Recoil-free γ-ray resonance absorption by antimony-121 in SnPd$_{14}$Sb (space group P4/mmm) was studied in r2SCAN, where its δ$_{IS}$ (Sb, rel. to InSb) equals 1.67 mm/s, its Sb quadrupole coupling constant equals 2.07 mm/s, its EFG V$_{zz}$ (Sb) equals -4.72 ×10²¹ V/m² and its quadrupole asymmetry parameter for antimony equals 0.00.

Recoil-free γ-ray resonance absorption by antimony-121 in Au$_3$Ho$_3$Sb$_4$ (space group I-43d) was studied in r2SCAN, where its δ$_{IS}$ (Sb, rel. to InSb) equals 0.48 mm/s, its Sb quadrupole coupling constant equals 9.66 mm/s, its EFG V$_{zz}$ (Sb) equals -22.0 ×10²¹ V/m² and its quadrupole asymmetry parameter for antimony equals 0.00.

Within r2SCAN, the 121Sb Mössbauer spectrum of LaSbO4 (space group P21/c) is found to have a δ$_{IS}$ (Sb, rel. to InSb) of 8.09 mm/s, a Sb quadrupole coupling constant of -3.19 mm/s, an EFG V$_{zz}$ (Sb) of 7.28 ×10²¹ V/m² and a quadrupole asymmetry parameter for antimony of 0.06.

Within r2SCAN, the 121Sb Mössbauer spectrum of AuSbAs2 (space group R3m) is found to have a δ$_{IS}$ (Sb, rel. to InSb) of -2.25 mm/s, a Sb quadrupole coupling constant of 1.37 mm/s, an EFG V$_{zz}$ (Sb) of -3.12 ×10²¹ V/m² and a quadrupole asymmetry parameter for antimony of 0.00.

Within r2SCAN, the 121Sb Mössbauer spectrum of Ag2SbAsSe4 (space group Imma) is found to have a δ$_{IS}$ (Sb, rel. to InSb) of -7.42 mm/s, a Sb quadrupole coupling constant of 0.30 mm/s, an EFG V$_{zz}$ (Sb) of -0.69 ×10²¹ V/m² and a quadrupole asymmetry parameter for antimony of 0.15.

The 121Sb Mössbauer spectrum of Pd2TiSb (space group P4/mmm) was studied in r2SCAN, where its δ$_{IS}$ (Sb, rel. to InSb) equals 1.48 mm/s, its Sb quadrupole coupling constant equals -8.52 mm/s, its EFG V$_{zz}$ (Sb) equals 19.4 ×10²¹ V/m² and its quadrupole asymmetry parameter for antimony equals 0.00.

The 121Sb Mössbauer spectrum of LaRhSb (space group I41md) was studied in r2SCAN+rVV10, where its δ$_{IS}$ (Sb, rel. to InSb) equals 1.87 mm/s, its Sb quadrupole coupling constant equals -1.47 mm/s, its EFG V$_{zz}$ (Sb) equals 3.35 ×10²¹ V/m² and its quadrupole asymmetry parameter for antimony equals 0.77.

Within r2SCAN+rVV10, recoil-free γ-ray resonance absorption by antimony-121 in La$_2$SbO (space group P4/nmm) is found to have a δ$_{IS}$ (Sb, rel. to InSb) of 1.45 mm/s, a Sb quadrupole coupling constant of 0.29 mm/s, an EFG V$_{zz}$ (Sb) of -0.66 ×10²¹ V/m² and a quadrupole asymmetry parameter for antimony of 0.00.

Within r2SCAN, recoil-free γ-ray resonance absorption by antimony-121 in Ni$_2$ZrMgSb$_2$ (space group I-42d) is found to have a δ$_{IS}$ (Sb, rel. to InSb) of 2.40 mm/s, a Sb quadrupole coupling constant of 3.47 mm/s, an EFG V$_{zz}$ (Sb) of -7.92 ×10²¹ V/m² and a quadrupole asymmetry parameter for antimony of 0.78.

Within r2SCAN+rVV10, recoil-free γ-ray resonance absorption by antimony-121 in SrRbSb (space group Pnma) is found to have a δ$_{IS}$ (Sb, rel. to InSb) of 1.36 mm/s, a Sb quadrupole coupling constant of -0.97 mm/s, an EFG V$_{zz}$ (Sb) of 2.20 ×10²¹ V/m² and a quadrupole asymmetry parameter for antimony of 0.13.

Within r2SCAN+rVV10, recoil-free γ-ray resonance absorption by antimony-121 in Cr$_2$Na$_3$SbTe$_6$ (space group C2/m) is found to have a δ$_{IS}$ (Sb, rel. to InSb) of -6.84 mm/s, a Sb quadrupole coupling constant of -0.51 mm/s, an EFG V$_{zz}$ (Sb) of 1.17 ×10²¹ V/m² and a quadrupole asymmetry parameter for antimony of 0.32.

Within r2SCAN, recoil-free γ-ray resonance absorption by antimony-121 in ZrTmSb (space group I4/mmm) is found to have a δ$_{IS}$ (Sb, rel. to InSb) of 2.19 mm/s, a Sb quadrupole coupling constant of -0.78 mm/s, an EFG V$_{zz}$ (Sb) of 1.78 ×10²¹ V/m² and a quadrupole asymmetry parameter for antimony of 0.00.

Within r2SCAN, recoil-free γ-ray resonance absorption by antimony-121 in InIr$_4$Sb$_{12}$ (space group Im-3) is found to have a δ$_{IS}$ (Sb, rel. to InSb) of -0.37 mm/s, a Sb quadrupole coupling constant of 7.05 mm/s, an EFG V$_{zz}$ (Sb) of -16.1 ×10²¹ V/m² and a quadrupole asymmetry parameter for antimony of 0.72.

Recoil-free γ-ray resonance absorption by antimony-121 in CoVSb (space group F-43m) was studied in r2SCAN, where its δ$_{IS}$ (Sb, rel. to InSb) equals 2.90 mm/s and its Sb quadrupole coupling constant equals 0.00 mm/s.

Within r2SCAN, the 121Sb Mössbauer spectrum of Ag3Au12Sb (space group P4/mmm) is found to have a δ$_{IS}$ (Sb, rel. to InSb) of -3.39 mm/s, a Sb quadrupole coupling constant of -3.60 mm/s, an EFG V$_{zz}$ (Sb) of 8.20 ×10²¹ V/m² and a quadrupole asymmetry parameter for antimony of 0.00.

Within r2SCAN, recoil-free γ-ray resonance absorption by antimony-121 in AuPd$_9$Sb$_2$ (space group P4/mmm) is found to have a δ$_{IS}$ (Sb, rel. to InSb) of 0.65 mm/s, a Sb quadrupole coupling constant of 1.18 mm/s, an EFG V$_{zz}$ (Sb) of -2.69 ×10²¹ V/m² and a quadrupole asymmetry parameter for antimony of 0.00.

Within r2SCAN, the 121Sb Mössbauer spectrum of monoclinic NaSbS2 (space group C2/c) is found to have a δ$_{IS}$ (Sb, rel. to InSb) of -4.98 mm/s, a Sb quadrupole coupling constant of 10.72 mm/s, an EFG V$_{zz}$ (Sb) of -24.5 ×10²¹ V/m² and a quadrupole asymmetry parameter for antimony of 0.80.

Within r2SCAN+rVV10, recoil-free γ-ray resonance absorption by antimony-121 in Er$_4$Sb$_3$ (space group I-43d) is found to have a δ$_{IS}$ (Sb, rel. to InSb) of 1.78 mm/s, a Sb quadrupole coupling constant of -3.49 mm/s, an EFG V$_{zz}$ (Sb) of 7.95 ×10²¹ V/m² and a quadrupole asymmetry parameter for antimony of 0.00.

Within r2SCAN+rVV10, recoil-free γ-ray resonance absorption by antimony-121 in Bi$_2$Sc$_4$SbTe (space group P2/m) is found to have a δ$_{IS}$ (Sb, rel. to InSb) of 1.50 mm/s, a Sb quadrupole coupling constant of -0.26 mm/s, an EFG V$_{zz}$ (Sb) of 0.60 ×10²¹ V/m² and a quadrupole asymmetry parameter for antimony of 0.77.

Within r2SCAN, recoil-free γ-ray resonance absorption by antimony-121 in BiBa$_2$SbO$_6$ (space group C2/m) is found to have a δ$_{IS}$ (Sb, rel. to InSb) of 7.48 mm/s, a Sb quadrupole coupling constant of 0.11 mm/s, an EFG V$_{zz}$ (Sb) of -0.25 ×10²¹ V/m² and a quadrupole asymmetry parameter for antimony of 0.53.

The 121Sb Mössbauer spectrum of Mg2Ag7Sn2Sb (space group Cmmm) was studied in r2SCAN, where its δ$_{IS}$ (Sb, rel. to InSb) equals -1.52 mm/s, its Sb quadrupole coupling constant equals 2.18 mm/s, its EFG V$_{zz}$ (Sb) equals -4.97 ×10²¹ V/m² and its quadrupole asymmetry parameter for antimony equals 0.34.

Recoil-free γ-ray resonance absorption by antimony-121 in K$_6$SbO$_5$Br (space group F-43m) was studied in r2SCAN+rVV10, where its δ$_{IS}$ (Sb, rel. to InSb) equals 6.31 mm/s and its Sb quadrupole coupling constant equals 0.00 mm/s.

The 121Sb Mössbauer spectrum of Zr5AgSb3 (space group P63/mcm) was studied in r2SCAN, where its δ$_{IS}$ (Sb, rel. to InSb) equals 2.00 mm/s, its Sb quadrupole coupling constant equals -1.37 mm/s, its EFG V$_{zz}$ (Sb) equals 3.12 ×10²¹ V/m² and its quadrupole asymmetry parameter for antimony equals 0.27.

Within r2SCAN+rVV10, recoil-free γ-ray resonance absorption by antimony-121 in BiBaSb (space group Cmcm) is found to have a δ$_{IS}$ (Sb, rel. to InSb) of -1.01 mm/s, a Sb quadrupole coupling constant of 19.56 mm/s, an EFG V$_{zz}$ (Sb) of -44.6 ×10²¹ V/m² and a quadrupole asymmetry parameter for antimony of 0.22.

Within r2SCAN+rVV10, recoil-free γ-ray resonance absorption by antimony-121 in ZnSr$_2$SbP (space group Cmc2$_1$) is found to have a δ$_{IS}$ (Sb, rel. to InSb) of 1.29 mm/s, a Sb quadrupole coupling constant of 3.88 mm/s, an EFG V$_{zz}$ (Sb) of -8.85 ×10²¹ V/m² and a quadrupole asymmetry parameter for antimony of 0.68.

Within r2SCAN+rVV10, the 121Sb Mössbauer spectrum of Ag2SbBr5 (space group Cm) is found to have a δ$_{IS}$ (Sb, rel. to InSb) of -5.83 mm/s, a Sb quadrupole coupling constant of 8.44 mm/s, an EFG V$_{zz}$ (Sb) of -19.2 ×10²¹ V/m² and a quadrupole asymmetry parameter for antimony of 0.10.

Within r2SCAN, recoil-free γ-ray resonance absorption by antimony-121 in Al$_3$Sc$_{10}$Sb$_3$ (space group P-62m) is found to have a δ$_{IS}$ (Sb, rel. to InSb) of 1.67 mm/s, a Sb quadrupole coupling constant of -4.90 mm/s, an EFG V$_{zz}$ (Sb) of 11.2 ×10²¹ V/m² and a quadrupole asymmetry parameter for antimony of 0.03.

Within r2SCAN+rVV10, recoil-free γ-ray resonance absorption by antimony-121 in Y$_4$Sb$_3$Te (space group Pm-3m) is found to have a δ$_{IS}$ (Sb, rel. to InSb) of 1.60 mm/s, a Sb quadrupole coupling constant of 0.85 mm/s, an EFG V$_{zz}$ (Sb) of -1.94 ×10²¹ V/m² and a quadrupole asymmetry parameter for antimony of 0.00.

Within r2SCAN+rVV10, recoil-free γ-ray resonance absorption by antimony-121 in PdLaSb (space group F-43m) is found to have a δ$_{IS}$ (Sb, rel. to InSb) of 1.09 mm/s and a Sb quadrupole coupling constant of 0.00 mm/s.

Recoil-free γ-ray resonance absorption by antimony-121 in Pt$_2$ThKSb$_2$ (space group P-3m1) was studied in r2SCAN+rVV10, where its δ$_{IS}$ (Sb, rel. to InSb) equals 1.14 mm/s, its Sb quadrupole coupling constant equals 6.50 mm/s, its EFG V$_{zz}$ (Sb) equals -14.8 ×10²¹ V/m² and its quadrupole asymmetry parameter for antimony equals 0.00.

Within r2SCAN+rVV10, recoil-free γ-ray resonance absorption by antimony-121 in AgLi$_2$SbBr$_6$ (space group R3) is found to have a δ$_{IS}$ (Sb, rel. to InSb) of -9.65 mm/s, a Sb quadrupole coupling constant of -0.04 mm/s, an EFG V$_{zz}$ (Sb) of 0.088 ×10²¹ V/m² and a quadrupole asymmetry parameter for antimony of 0.00.

Recoil-free γ-ray resonance absorption by antimony-121 in Bi$_3$Ba$_{10}$Sb$_3$ (space group P-62m) was studied in r2SCAN+rVV10, where its δ$_{IS}$ (Sb, rel. to InSb) equals 1.04 mm/s, its Sb quadrupole coupling constant equals -3.02 mm/s, its EFG V$_{zz}$ (Sb) equals 6.88 ×10²¹ V/m² and its quadrupole asymmetry parameter for antimony equals 0.34.